reaction Ru(C6H6)(chd)* + O* → Ru(cyclo[CH2CHCHCHCHCH])(C6H6)* + OH* on Ru(0001), chd: 1,3-cyclohexadiene by optB88-vdW//rev-vdW-DF2 (remark: this method puts whole depositions too far uphill) => energy of reaction with all species adsorbed separately -1.62 eV
HCOOH* → HCOO* + H* on Mo(110) by rev-vdW-DF2 (remark: not checked against measurements) => energy of reaction with all species adsorbed separately -1.14 eV
hydroxylated α-cristobalite SiO₂(101) with 4.9 single silanols per nm², reaction O-SiMe2(NMe2)* + OH → O-SiMe2(OH)* + NMe2 (ligand's substitution by a radical; following O-H* + SiMe2(NMe2)2 → O-SiMe2(NMe2)* + HNMe2; the grafted Si is bonded to one O of the surface), surface cell area 1.63 nm² by rev-vdW-DF2//r2SCAN+rVV10 (remark: not checked against measurements) => energy of reaction between isolated reactants and isolated products -1.58 eV